First-principles data

Compound	Symmetry	Method	Electrons per atom (filled shells, Ti 3d)	Band centre from the Fermi level (filled shells, Ti 3d) [eV]	Electrons per atom (filled shells, Ta 5d)	Band centre from the Fermi level (filled shells, Ta 5d) [eV]	Electrons per atom (filled shells, Cu 3d)	Band centre from the Fermi level (filled shells, Cu 3d) [eV]
Ti₂TaCu	P4/mmm	DFT-r2SCAN	2.9	-1.67	4.1	-2.07	9.6	-3.64